DFT results

[GGA-PBEsol] Sr6S5Se (C2/m), +2.25% biaxial strain in the (001) plane, other dimensions held: lowest zone-center optical phonon frequency (negative if imaginary) = 89.94 cm^-1
[SevenNet-l3i5 (machine-learned potential)] SrIrZn2 (R3m), -4.5% biaxial strain in the (0001) plane, other dimensions held: lowest zone-center optical phonon frequency (negative if imaginary) = 81.07 cm^-1
[GGA-PBEsol] La2LuAlO6 (P21/c), on the lattice of La2LuScO6: lowest zone-center optical phonon frequency (negative if imaginary) = 72.75 cm^-1, one-third of the trace of the high-frequency dielectric tensor = 4.737, directionally averaged long-wavelength refractive index = 2.176
[GGA-PBEsol] Pb5SSe4 (C2/m, #12): lowest zone-center optical phonon frequency (negative if imaginary) = 40.23 cm^-1, Tr(κL)/3 at 300 K = 1.621 W/mK, directionally averaged lattice thermal conductivity at 300 K without isotope scattering = 1.625 W/mK
[GGA-PBEsol] GeNiTi (P-62m, #189): lowest zone-center optical phonon frequency (negative if imaginary) = 84.21 cm^-1
[MACE-MPA-0 (machine-learned potential)] AgFeO6Sr2 (R-3, #148): lowest zone-center optical phonon frequency (negative if imaginary) = 15.00 cm^-1
[HSE06] CGeTa2 (P63/mmc, #194): lowest zone-center optical phonon frequency (negative if imaginary) = 79.87 cm^-1
[PET-MAD-S 1.6+D3(BJ) (machine-learned potential)] Ge2LuNbO8 (I-4, #82): lowest zone-center optical phonon frequency (negative if imaginary) = 142.2 cm^-1, Tr(κL)/3 at 300 K = 6.871 W/mK, lattice thermal conductivity perpendicular to the c axis at 300 K = 8.245 W/mK, κph ∥ c at 300 K = 4.122 W/mK, directionally averaged lattice thermal conductivity at 300 K without isotope scattering = 6.912 W/mK